DFT results

| Formula | Symmetry | System | Theory | Remark | Result |
|---|---|---|---|---|---|
| monoclinic Ge₂Si₂C | Cm, #8 | - | GFN1-xTB (tight binding) | - | D(E) averaged from about 0.4 eV below to about 0.4 eV above EF 0.197 states/eV per atom |
| Mg5Au | R32 | Cu substituting for Au, 1 in 4 | DFT-PBEsol | doubtful | D(E) averaged from about 0.4 eV below to about 0.4 eV above EF 0.346 states/eV per atom |
| Heusler FeCo2Ge | Fm-3m | Mn substituting for Co, 1 in 16 | DFT-PBE | - | D(E) averaged from about 0.4 eV below to about 0.4 eV above EF 0.662 states/eV per atom; spin polarisation near the Fermi level -32.30 %; net magnetic moment of the simulation cell (spin only) 44.42 Bohr magnetons; maximum atom-resolved spin moment 2.866 Bohr magnetons |
| tetragonal Si₂CGe | P4̄m2, #115 | neutral carbon-site vacancy, biaxially strained by -1% in the (001) plane (ordered-cell indices), supercell of 32 atoms | DFT-PBE | - | D(E) averaged from about 0.4 eV below to about 0.4 eV above EF 0.294 states/eV per atom |
| hexagonal zirconium osmium phosphide (ZrOsP) | P6̄2m, #189 | tantalum on the zirconium site, 16.7% Ta-doped | DFT-PBE | - | D(E) averaged from about 0.4 eV below to about 0.4 eV above EF 0.439 states/eV per atom |
| rhombohedral potassium copper bismuth oxide (KCuBi₂O₆) | R32, #155 | - | DFT-r2SCAN | doubtful | D(E) averaged from about 0.4 eV below to about 0.4 eV above EF 0.355 states/eV per atom; spin polarisation near the Fermi level -36.34 % |
| In3La3TlGa2 | P3 | - | DFT-r2SCAN | - | D(E) averaged from about 0.4 eV below to about 0.4 eV above EF 0.537 states/eV per atom |
| rock-salt InN | Fm3̄m, #225 | - | PW91 | doubtful | D(E) averaged from about 0.4 eV below to about 0.4 eV above EF 0.038 states/eV per atom |
| orthorhombic Ga₃BP₃Sb | Pmm2, #25 | silicon on the phosphorus site (site 3 of 3), 1 out of 12 | optB88-vdW | - | D(E) averaged from about 0.4 eV below to about 0.4 eV above EF 0.079 states/eV per atom |
| trigonal TaWS₃Se | P3m1, #156 | antimony on the sulfur site (site 3 of 6), 16.7% Sb-doped | r²SCAN+D3(BJ) | - | D(E) averaged from about 0.4 eV below to about 0.4 eV above EF 0.284 states/eV per atom |
| hexagonal TaMoS₂Se₂ | P6̄m2, #187 | antimony on the molybdenum site, ε_biaxial = -3%, strain plane (0001) in the ordered-cell basis, doping level 1/4 | r²SCAN+rVV10 | doubtful | D(E) averaged from about 0.4 eV below to about 0.4 eV above EF 0.547 states/eV per atom |
| cubic ZrN | - | - | RPBE | - | D(E) averaged from about 0.4 eV below to about 0.4 eV above EF 0.338 states/eV per atom |